DFT results

r2SCAN+rVV10 run on orthorhombic NiSi(111) on a NaCl-type InTe(100) substrate finished: work of separation W_sep = 1.69 J m-2, shortest distance across the interface = 2.45 angstrom, work function of the film minus that of the substrate = 0.142 eV
r2SCAN+rVV10 run on Fd-3m Pd13Te3(100) on Cmcm BaPd(010) finished: work of separation W_sep = 2.34 J m-2, shortest distance across the interface = 2.60 angstrom, work function of the film minus that of the substrate = 2.58 eV